Simulation summary

* a Ga vacancy near the interface of SiO2 on the polar faces of Al0.25Ga0.75N, 3.2 Å into the Al0.25Ga0.75N from interface 1, the metal face, (0001), of Al0.25Ga0.75N against SiO2, at a site bonded to 4 N: HISS (remark: one site in one model; a broken-symmetry spin state; the same calculation in HSE06 missed its lab check) U_eff (q = 0) 0.58 eV
* TiSi₂ in Fddd, unsupported (111) film with a thickness of 0.87 nm, made, axes labelled so that a is shortest and c longest, 14-layer slab, both surfaces Si-terminated, cut plane 0.28 Å above the next Si layer, 4.4 H atoms/nm² in an ordered overlayer on the upper surface: PBEsol on rescaled r²SCAN geometries (remark: this method missed its lab check on elements' work functions) average work function of the top and bottom surfaces 4.79 eV
* a shorted capacitor of polar (Pca21) HfO2 (001) between Mo(110) electrodes, 8 cation planes thick, bcc Mo strained to fit the film, abrupt single-domain model, polarization counted from cubic fluorite, with 1/2 N added for each outermost cation at its top interface, polarized away from the top interface: PBEsol with a finer k-mesh on r²SCAN+rVV10 geometries (remark: the same calculation in HSE06 missed its lab check) E_C − E_F at the interface that the polarisation points away from 1.66 eV, Φ_n (P pointing toward the interface) 2.10 eV, Φ_p (P pointing away from the interface) 2.74 eV, E_F − E_V at the interface that the polarisation points towards 2.30 eV
* amorphous In-Zn mixed oxide with a molar In-to-Zn ratio of 1:2, In atom (bonded to 6 O; 3.70 Å from the defect) at an O vacancy holding two H (charge +2; as one H on metal and a hydroxyl; the missing O was bonded to 1 In and 3 Zn; nearest metals Zn at 1.7 Å, In at 1.9 Å, Zn at 2.2 Å, Zn at 2.7 Å and In at 3.3 Å): r²SCAN (remark: not checked against measurements; a learned potential made the glass; without the cell's charged background, about 0.2 eV higher per unit of positive charge; with the core hole its sign may differ) initial-state In 1s core-level shift (CLS) from the mean In binding energy in the defect-free film -0.30 eV, initial-state ΔBE(In 1s) vs. the same atom without the defect -0.10 eV
* Co(tmeda)Cl2 adsorbed on Si-terminated CoSi2(111) precovered with 8.1 Cl per nm², 1.49 nm² cell, tmeda: tetramethylethylenediamine: optB88-vdW//rev-vdW-DF2 (remark: the same calculation in rev-vdW-DF2 missed its lab check on clean surfaces; the surface itself rearranges; an adsorbed state may be short-lived; the clean surface was searched harder than the layer; it binds differently on the clean surface) ΔE_ads relative to the clean surface (positive = weaker adsorption) 1.21 eV
* α-cristobalite SiO2(101) with 4.9 single silanols per nm², reaction Mg-O-H* + AlMe3 → Mg-O-AlMe2* + CH4 (next cycle's ligand exchange; following O-H* + MgCp2 → O-Mg(C5H5)* + CpH and then O-Mg(C5H5)* + H2O → O-Mg(OH)* + CpH; the grafted Mg is bonded to two O and one OH of the surface), 1.63 nm² cell: transition-state theory on rev-vdW-DF2//r²SCAN+rVV10 (remark: r2SCAN+rVV10 missed its lab check on barriers; the reference surface relaxed to a lower form; the starting fragment isn't quite the equation's; the surface rearranged as it relaxed) lg(r/s⁻¹) per vacant site for reaction from the gas phase at 300 °C and 1 Torr 3.7, lg(r/s⁻¹) per vacant site for reaction from the gas phase at 400 °C and 1 Torr 3.4
* Cu at the Σ3 (111)[1-10] symmetric tilt grain boundary (coherent twin) in fcc Al, substituting for Al, 2.89 solute atoms per nm²: r²SCAN + Landauer transport (remark: this method missed its lab check on pure metals' clean boundaries; the solute hardly binds there; the solute's site lies off the boundary plane; the functionals differ widely on the added resistance; may not be converged) increase in resistance-area product over the clean boundary -0.008 fΩ m², resistance-area product 0.128 fΩ m², average electron reflection coefficient 15.2 %, Landauer conductance per unit cross-sectional area 1.186 ×10¹⁵ S/m²
* gaseous AsH(NEtMe)2, name: bis(ethylmethylamino)arsine: CCSD(T)//ωB97X-D3(BJ) (remark: not checked against measurements; the ion is at best metastable) EA_adiab -0.49 eV, anion vertical detachment energy 0.89 eV
* coherent, periodic multilayer of rock-salt-type MgO and ZnO with layers parallel to (001), 2/2 cation-layer repeat, stress σ = 0, SG P4/nmm, axes a_pc ≤ b_pc: r²SCAN+rVV10 (remark: not checked against measurements) cell length a 4.226 angstrom, b-axis lattice constant 4.226 angstrom, unit cell parameter c 4.224 angstrom, V_cell/Z 18.86 Å^3
* Ge in Fd3̄m, ordered Se-for-Ge substitution (1 per 16 Ge sites), electrically neutral F4̄3m cell of Ge₁₅Se, tensile test along [111], fully relaxed apart from the imposed strain: HSE06 on r²SCAN geometries (remark: not checked against measurements; a rough estimate, from a coarse k-mesh; earlier instabilities weren't tested) ideal tensile strength (ITS) estimate at the critical strain from r2SCAN 10.7 GPa
* N segregated to the Σ3 (111)[11̄0] symmetric tilt GB in body-centred cubic W, interstitially segregated, 5.75 solute atoms per square nanometre: LAK + Landauer transport (remark: the same calculation in r2SCAN missed its lab check on pure metals' clean boundaries; the functionals differ widely on the added resistance; may not be converged) increase in resistance-area product over the clean boundary 0.52 fΩ m², resistance-area product 2.19 fΩ m², average electron reflection coefficient 61.8 %, Landauer conductance per unit cross-sectional area 0.2817 ×10¹⁵ S/m²
* SiH₃N(CH₃)₂ on Ni/Si-terminated NiSi(111) with preadsorbed Cp (1.9 nm⁻²), in-plane cell area 1.54 nm²: rev-vdW-DF2 (remark: an adsorbed state may be short-lived) shortest interfacial N–Si bond, adsorbate N to surface Si 2.06 angstrom, internal C-N bond length of the adsorbate 1.50 angstrom, internal N-Si bond length of the adsorbate 1.84 angstrom, maximum Si-H bond length within the adsorbate 1.50 angstrom
* the reaction IrH(PF3)4* → Ir(PF3)4* + H* on Ir(111) precovered with 5.0 O per nm², 1.61 nm² cell: r²SCAN+rVV10//rev-vdW-DF2 (remark: the same calculation in rev-vdW-DF2 missed its lab check on clean surfaces' barriers; the saddle is mainly another motion than the bond's breaking) activation energy (E_a) relative to the adsorbed reactant state 0.05 eV
* short-circuited W(110)/Pca2_1-Hf₀.₅Zr₀.₅O₂(001)/W(110) heterostructure, 8 cation planes thick, ordered alloy, bcc W strained to fit the film, single domain, polarization counted from cubic fluorite, with Ge in place of all the outermost cations at its top interface, at the bottom electrode: RPBE on r²SCAN+rVV10 geometries (remark: the same calculation in r2SCAN+rVV10 missed its lab check; an interface reacted; includes any change in the interface's bonding) ΔΦ_B for electrons (P away from electrode − P toward electrode) -0.54 eV
* (100) surface of Si₀.₅Ge₀.₅, reconstructed p(2×2) with buckled dimers and initially bare, after adsorbing 3.3 O per square nanometre, removal of one surface atom as GeO(g), surface area of 1.23 nm² per cell: rev-vdW-DF2//r²SCAN+rVV10 (remark: not checked against measurements; a rebuilt layer, which a real surface needn't reach; an upper bound; one random arrangement of the alloy) energy required for removal at the least strongly held site found, any ligands being taken from the surface 4.04 eV
* Ga vacancy near the interface of coherently strained In₀.₅Ga₀.₅As on InP(001), depth 8.1 Å in In₀.₅Ga₀.₅As from interface 1, 4 As nearest neighbours: HSE (remark: one site in one model; the defect moves or rebonds away from this site; not converged with the cell's size; this method missed its lab check) U_eff (q = +2) -0.70 eV, U_eff (q = +1) 1.49 eV
* monoclinic Ga₂O₃, Al–Fe defect pair (Al_Ga–Fe_Ga), charge 0, spin 5/2, on the Ga site with 6 O at a mean 2.00 Å and the Ga site with 6 O at a mean 2.00 Å, about C1 symmetry, nucleus: O with 2 Ga at 1.83 Å and 1 Fe at 1.96 Å, 1.96 Å from the atom with the most spin: HSE ¹⁷O principal hyperfine coupling constant (smallest in magnitude) -12.4 MHz, oxygen-17 hyperfine interaction tensor eigenvalue with the middle absolute value -15.2 MHz, ¹⁷O principal hyperfine coupling constant (largest in magnitude) -19.7 MHz, core-polarization contribution to the ¹⁷O isotropic hyperfine coupling constant 2.71 MHz
* Cu in Fm-3m, ordered alloy with Si on 1 of 16 Cu sites, neutral Cu15Si cell of symmetry Im-3m, in tension along [110], other stresses relaxed: r²SCAN strain energy at 1% tensile strain 0.5 meV per atom, strain energy at 2.5% tensile strain 3.0 meV per atom, strain energy at 5% tensile strain 9.9 meV per atom, strain energy at 6.2% tensile strain 14.1 meV per atom, strain energy at 6.9% tensile strain 16.2 meV per atom, strain energy at 7.5% tensile strain 18.4 meV per atom
* hydroxylated monoclinic HfO2(-111), with 2.3 terminal OH and 2.3 bridging OH per nm², reaction O-Mg(C5H5)* + H2O → O-Mg(OH)* + CpH (co-reactant's ligand exchange; following O-H* + MgCp2 → O-Mg(C5H5)* + CpH; the grafted Mg is bonded to two O and one OH of the surface), 1.31 nm² cell: rev-vdW-DF2//r²SCAN+rVV10 (remark: r2SCAN+rVV10 missed its lab check on barriers; a higher saddle may lie on the way; the barrier may be largely the molecule's release from another site; the saddle covers only a later part of the step) ΔE‡ relative to the adsorbed reactants 0.66 eV, TS energy relative to isolated reactants -0.61 eV, overall energy barrier including desorption (largest rise from any state to a subsequent one) 1.09 eV
* tetragonal SrTiO3 in I4/mcm, Ru on Ti's site, charge 0, spin 1, about C1 symmetry, nucleus: O with 1 Ti at 1.89 Å, 1 Ru at 2.00 Å and 3 Sr at 2.68 to 2.78 Å, 2.0 Å from the atom with the most spin: DD-PBE0 on HSE06 geometries (remark: some of the distortion may be the host's own) a_iso(¹⁷O) 0.26 MHz, anisotropic ¹⁷O hyperfine coupling constant b (A∥ = a + 2b) -2.85 MHz, ¹⁷O nuclear quadrupole coupling e²Qq/h -3.71 MHz, net spin within the atom's Voronoi cell 0.033 electrons
* Ge-O bond breaking by F⁻(aq) in GeO₂ modeled as a Ge(OH)₃-OGe(OH)₃ cluster, 1 M etchant, 6 more waters treated explicitly, associative channel: PBE0-D3(BJ)/SMD//B3LYP-D4 (remark: this method missed its lab check) free energy of the pre-reaction complex with respect to the isolated reactants at 25 °C -13.6 kJ mol⁻¹, ΔG of TS1 for Ge-F bond formation at 25 °C with respect to the separate reactants 8.9 kJ mol⁻¹, ΔG(INT) vs. separated reactants (adduct, 25 °C) -15.7 kJ mol⁻¹, G_rel(TS2) at 25 °C (Ge–O bond rupture, isolated reactants = 0) 31.2 kJ mol⁻¹, ΔG of the product complex vs. separated reactants (25 °C) -0.5 kJ mol⁻¹
* zinc-blende ZnS in F-43m, Ag on Zn's site next to interstitial H, charge 0, C3v symmetry, local vibrational mode: the 3rd highest of 4, mostly of atoms other than the defect's H, 2-fold degenerate, in a phonon gap: HSE06 at r²SCAN's lattice (remark: its lab check passed, but had no case like this) ω_harm (64-site cell, 1 k-point) 261 cm-1
* cubic Y₂O₃ in Ia3̄, Zn incorporated on the Y sublattice, yttrium site having 6 oxygen neighbours, mean distance 2.28 Å, excess of spin-up over spin-down worth 3 μB at charge +2 and 2 μB at charge +1, charge +2 relaxed to a metastable form: HSE (remark: the same atoms are lower as another defect; the host itself traps this carrier about as well) E(+2/+1) - E_VBM 0.02 eV, E_CBM - E(+2/+1) 5.64 eV
* overall deposition reaction TiI₄(g) + 4/3 NH₃(g) → TiN(s) + 1/6 N₂(g) + 4 HI(g): r²SCAN+rVV10//rev-vdW-DF2 (remark: this method missed its lab check, putting depositions too far uphill) E_elec(products) − E_elec(reactants) 2.03 eV, reaction free energy at 200 °C with each gas at 1 bar 0.51 eV, reaction free energy at 300 °C with each gas at 1 bar 0.30 eV, reaction free energy at 400 °C with each gas at 1 bar 0.09 eV